{"formula": "Co2CuSi2", "sg": "P4/mbm", "case": "Fe substituting for Co, 1 in 12", "xc": "PBEsol", "DOS near E_F (about ±0.4 eV) [states/eV per atom]": 0.360}
{"formula": "TaW3S2Se6", "sg": "Pm", "case": "Se-site Sb (SbSe) (site 5 of 6), sublattice concentration 1/12", "xc": "LDA", "DOS near E_F (about ±0.4 eV) [states/eV per atom]": 0.476}
{"formula": "Ru3Ge", "sg": "P63/mmc", "xc": "HSE06", "remark": "doubtful: the average over energy may be far from the value at the Fermi level itself, and can even change the other way", "DOS near E_F (about ±0.4 eV) [states/eV per atom]": 0.961}
{"formula": "Ba2Rh", "sg": "P-3m1", "xc": "SCAN+rVV10", "DOS near E_F (about ±0.4 eV) [states/eV per atom]": 0.596}
{"formula": "NbS", "sg": "P-3m1", "case": "Li substituting for Nb, 1 in 18", "xc": "r²SCAN", "DOS near E_F (about ±0.4 eV) [states/eV per atom]": 0.544}
{"formula": "TaCr3Al2C2", "sg": "P3m1", "case": "neutral interstitial O atom (O_i), 32-site supercell", "xc": "HISS", "remark": "doubtful: the average over energy may be far from the value at the Fermi level itself, and can even change the other way", "DOS near E_F (about ±0.4 eV) [states/eV per atom]": 0.272}
{"formula": "Hf10In3Sb3", "sg": "P-62m", "case": "neutral interstitial O atom (O_i), 32-site supercell", "xc": "HSEsol", "DOS near E_F (about ±0.4 eV) [states/eV per atom]": 0.445}
{"formula": "Hf3S2SeTe3", "sg": "Cm", "case": "neutral Te vacancy (VTe) (site 3 of 3), 27-site supercell", "xc": "LDA", "DOS near E_F (about ±0.4 eV) [states/eV per atom]": 0.377}
{"formula": "Ni3In", "sg": "Pm-3m", "case": "In-site Bi (BiIn), sublattice concentration 1/8", "xc": "HSE06", "DOS near E_F (about ±0.4 eV) [states/eV per atom]": 0.263, "DOS spin polarization near E_F [%]": -6.46, "total spin magnetic moment of the cell [μ_B]": 11.39, "largest on-site spin moment [μ_B]": 0.605}
{"formula": "YHfSb", "sg": "P4/nmm", "case": "neutral Hf vacancy, 24-atom cell", "xc": "HSE06", "DOS near E_F (about ±0.4 eV) [states/eV per atom]": 0.566}
{"formula": "YGa3Al2", "sg": "P-3m1", "case": "neutral Ga vacancy (VGa) (10-fold site), 36-site supercell", "xc": "r²SCAN", "remark": "doubtful", "DOS near E_F (about ±0.4 eV) [states/eV per atom]": 0.357}
{"formula": "LaMnRhGe2", "sg": "I-4m2", "case": "Rh-site Co (CoRh), sublattice concentration 1/6", "xc": "PBEsol", "remark": "doubtful", "DOS near E_F (about ±0.4 eV) [states/eV per atom]": 0.687, "DOS spin polarization near E_F [%]": 0.48, "total spin magnetic moment of the cell [μ_B]": 0.356, "largest on-site spin moment [μ_B]": 2.654}
{"formula": "ScMnAl", "sg": "Imma", "case": "neutral Sc antisite on the Mn site (ScMn), 36-site supercell", "xc": "HSE06", "DOS near E_F (about ±0.4 eV) [states/eV per atom]": 0.598, "DOS spin polarization near E_F [%]": -33.29, "total spin magnetic moment of the cell [μ_B]": 34.67, "largest on-site spin moment [μ_B]": 3.749}
{"formula": "CoPt6Sn", "sg": "P4/mmm", "case": "neutral C interstitial, 32-atom cell", "xc": "r²SCAN+rVV10", "DOS near E_F (about ±0.4 eV) [states/eV per atom]": 0.657, "DOS spin polarization near E_F [%]": 7.61, "largest on-site spin moment [μ_B]": 2.447}
{"formula": "NiAuAgIn2", "sg": "P3m1", "case": "neutral Ag antisite on the In site (AgIn) (next to 3 Ag, 3 Au, 3 In and 2 Ni), 30-site supercell", "xc": "HSE06", "DOS near E_F (about ±0.4 eV) [states/eV per atom]": 0.371}
{"formula": "SnMoSe3Te", "sg": "P3m1", "case": "Te-site Bi (BiTe), sublattice concentration 1/4", "xc": "rVV10", "DOS near E_F (about ±0.4 eV) [states/eV per atom]": 0.401}
{"formula": "CoGa4Al", "sg": "I4/mcm", "case": "neutral Al-on-Co antisite, 24-atom cell", "xc": "HISS+SOC", "DOS near E_F (about ±0.4 eV) [states/eV per atom]": 0.211}
{"formula": "Sr2Pt3AgAl4", "sg": "P-4m2", "xc": "r²SCAN+SOC", "DOS near E_F (about ±0.4 eV) [states/eV per atom]": 0.499}
{"formula": "SrLaAg2Ge2", "sg": "P-3m1", "case": "neutral interstitial H atom (H_i), 24-site supercell", "xc": "BLYP", "DOS near E_F (about ±0.4 eV) [states/eV per atom]": 0.514}
{"formula": "NbW3S3Se5", "sg": "Cm", "xc": "r²SCAN+D3(BJ)", "DOS near E_F (about ±0.4 eV) [states/eV per atom]": 0.285}
{"formula": "TiS", "sg": "P-6m2", "xc": "r²SCAN", "DOS near E_F (about ±0.4 eV) [states/eV per atom]": 0.265}
{"formula": "Ge2Si5C", "sg": "P3m1", "case": "Si-site Ga (GaSi) (site 3 of 5), 20% Ga-doped", "xc": "GFN1-xTB (tight binding)", "DOS near E_F (about ±0.4 eV) [states/eV per atom]": 0.267}
{"formula": "Au4CuInSn6", "sg": "P1", "case": "neutral Sn vacancy (VSn) (next to 3 Au and 1 Cu), 24-site supercell", "xc": "r²SCAN+SOC", "DOS near E_F (about ±0.4 eV) [states/eV per atom]": 0.396}
{"formula": "Ag2Zn7", "sg": "P-31m", "case": "neutral interstitial H atom (H_i), 27-site supercell", "xc": "PBEsol", "DOS near E_F (about ±0.4 eV) [states/eV per atom]": 0.278}
{"formula": "MoRu4Al3", "sg": "P4/mmm", "xc": "LDA", "DOS near E_F (about ±0.4 eV) [states/eV per atom]": 0.458}
{"formula": "Nb₂WReSe₈", "sg": "Pmm2, no. 25", "case": "neutral antisite Re on the Se sublattice (site 4 of 4), calculated in a cell of 24 atoms", "xc": "LDA", "DOS near E_F (about ±0.4 eV) [states/eV per atom]": 0.363, "total spin magnetic moment of the cell [μ_B]": 0.003, "largest on-site spin moment [μ_B]": 0.001}
{"formula": "Ga2B5N6P", "sg": "R3m", "xc": "MS-PBEl", "DOS near E_F (about ±0.4 eV) [states/eV per atom]": 0.032}
{"formula": "Pd", "sg": "Fm-3m", "case": "As substituting for Pd, 1 in 27", "xc": "r²SCAN", "DOS near E_F (about ±0.4 eV) [states/eV per atom]": 1.497}
{"formula": "Sb10Se3", "sg": "R-3m", "xc": "HSE06+D3(BJ)", "DOS near E_F (about ±0.4 eV) [states/eV per atom]": 0.105}
{"formula": "ZnPbTi4N2", "sg": "P-6m2", "case": "Ti-site Co (CoTi) (site 2 of 2), sublattice concentration 1/16", "xc": "HSE06", "DOS near E_F (about ±0.4 eV) [states/eV per atom]": 0.392}
{"formula": "Ga6N3P2As", "sg": "Pm", "case": "neutral N vacancy (VN) (site 3 of 3), 24-site supercell", "xc": "HSE06", "DOS near E_F (about ±0.4 eV) [states/eV per atom]": 0.100}
{"formula": "Pd6CuGa", "sg": "P4/mmm", "case": "neutral Pd antisite on the Ga site (PdGa), 32-site supercell", "xc": "r²SCAN+rVV10", "DOS near E_F (about ±0.4 eV) [states/eV per atom]": 0.880}